Simulation summary

LDA predicts that an Au-on-Ag substitution (AuAg) (site 4 of 5) in Ag5 Al7 (Pm) (1 of 10 replaced) (remark: doubtful: it includes the strain energy of another functional's geometry) has a substitution energy E_sub of -0.64 eV.
GGA-PBEsol predicts that the (110) surface of VW2Cr3 (P4/mmm) (8.4 Å film) has a DOS near EF (about ±0.2 eV) of 0.906 states/eV per atom.
HISS gives a sheet of Ga3TeSeS (remark: doubtful) a CBM depth below vacuum of 3.40 eV.
r²SCAN gives Pb substituting for In in InSnSb (P3m1) (1 in 9) a unit-cell edge length a of 4.326 Å, a cell length c of 5.524 Å, an average distance from the dopant site to its 6 nearest neighbors of 3.189 Å and an atomic volume change ΔΩ/Ω0 of 0.590 %.
r2SCAN+D3(BJ) gives Pt substituting for Sb in Sb2Se2Te (R-3m) (1 in 26) a net spin magnetisation per cell of 1 Bohr magnetons and a largest local spin magnetic moment μ_spin of 0.297 Bohr magnetons.
r²SCAN gives PuOsB4 (Cmmm) (remark: not the ground state) a volume per atom of 10.4 A^3/atom.
HSEsol predicts that a neutral Al antisite on the Ti site (AlTi) in Al3 Pd4 Ti1 (R3̄m) (supercell of 32 atoms) has a DOS near EF (about ±0.4 eV) of 0.347 states/eV per atom.
r²SCAN gives the (110) surface of AuAgCu2 (Pmmm) (6.6 Å film) a DOS near EF (about ±0.2 eV) of 0.285 states/eV per atom.
GGA-PBEsol predicts that Ba1 Sr2 Te3 (C2/c) has a hole eff. mass (directional harmonic avg.) of 0.342 m_e, a Voigt–Reuss–Hill shear modulus of 20.07 GPa, a Hill Young's modulus EH of 50.37 GPa, a Γ-point frequency of the computational cell's topmost phonon branch of 137.1 cm⁻¹, a ν (Hill average) of 0.255 and a longitudinal sound velocity vl (polycrystalline) of 3.470 km/s.
SevenNet-l3i5 (machine-learned potential) predicts that Ag5 Ni3 (Cmmm) has an elastic Debye temperature θD of 264.1 K.
r²SCAN predicts that a (010) film of Ir2MnTe6 (about 8 Å thick (on the ordered crystal's own axes), with Rh for the outermost Ir) has a DOS near EF (about ±0.2 eV) of 0.505 states/eV per atom, a DOS spin polarization near EF of 8.27 % and a largest local spin magnetic moment μ_spin of 3.682 Bohr magnetons.
r2SCAN+D3(BJ) predicts that Hf2VSe6 (R-3) has a crystal density of 6.976 g/cm^3, a nearest-neighbor distance averaged over all atoms of 2.572 Å, a unit-cell edge length a of 6.309 Å, a cell length c of 18.27 Å and an average distance from Hf to its 6 nearest neighbors of 2.642 Å.
PET-OMat-S (machine-learned potential) gives Hf4 N4 V1 (I4/m) a C44 of 110.0 GPa, a ν (Hill average) of 0.277, a longitudinal sound velocity vl (polycrystalline) of 5.391 km/s, a shear sound speed (polycrystalline) of 2.993 km/s and an elastic Debye temperature θD of 430.0 K.
LDA gives a neutral C interstitial defect (Cᵢ) in Cu1 Rh2 Zr1 (P4/mmm) (32 atoms per supercell, pure elements as reference) (remark: doubtful: it includes the strain energy of another functional's geometry) a defect formation enthalpy ΔHf of -0.98 eV.
rVV10 predicts that a Ta-on-Pb substitution (TaPb) in O1 Pb1 (P4/nmm) (Ta doping level: 25%) has a unit-cell edge length a of 4.027 Å, a cell length c of 4.849 Å, an average distance from the dopant site to its 4 nearest neighbors of 1.973 Å and an atomic volume change ΔΩ/Ω0 of -5.395 %.
LDA gives Ge1 Mn1 (101̄1) (P6/mmm) (film 10.8 angstroms in thickness) a DOS near EF (about ±0.2 eV) of 0.747 states/eV per atom, a DOS spin polarization near EF of -10.35 % and a largest local spin magnetic moment μ_spin of 3.641 Bohr magnetons.